Calculated properties

formula	space group	case	functional	remark	result	lab value
1T-hafnium disulphide	P-3m1, trigonal	neutral interstitial S, 27 atoms/cell	optB88-vdW	-	calculated widest gap near the Fermi level 0.933 eV; calculated gap between filled and empty levels 0.933 eV	undoped HfS2 (P-3m1): band gap = 2.0 eV (indirect)
LiOH (lithium hydroxide)	-	neutral vacant Li site in a sheet, 24 atoms/cell	DFT-PBE	-	ionization energy 5.35 eV	-
titanium niobium tantalum carbide (Ti2NbTa2C5)	C2/m, monoclinic	neutral vacant Ti site, 30-atom supercell, referenced to the pure elements	DFT-PBEsol	doubtful: it includes the strain energy of another functional's geometry	formation energy 6.46 eV	-
Bi2Te2Se	R-3m	sheet, 2 layers	PBE+D3(BJ)	-	cleavage energy 0.44 J/m²	-
GeSiS2O2	C2, monoclinic	-	MACE-MPA-0 (machine-learned potential)	-	shear modulus (Hill average) 21.99 GPa; Young's modulus (Hill average) 54.70 GPa; highest zone-centre vibration of the computed cell 814.0 cm⁻¹; Poisson's ratio (Hill average) 0.244; longitudinal speed of sound in a polycrystal 4.793 km/s; transverse speed of sound in a polycrystal 2.790 km/s	-
(010) Al3PAsSb surface	Cm, monoclinic	slab thickness = 4.1 Å	MACE-MPA-0+D3(BJ) (machine-learned potential)	-	surface energy 0.78 J/m²	-
AlSb (aluminum antimonide)	-	(110)-oriented slab, film thickness ~9 Å	DFT-r2SCAN	-	lattice constant a 4.372 Å; lattice constant b 6.183 Å; mean distance to the nearest neighbour 2.658 Å; height between the outermost atoms 7.112 Å	-
Hf4NbC5	I4/mmm	(110) surface, 9.1 Å film	DFT-PBEsol	-	work function 3.86 eV	-